First-principles data

At the rSCAN level, NbRuCo4 (F-43m) shows a net magnetic moment μ of 1.21 Bohr magnetons per atom.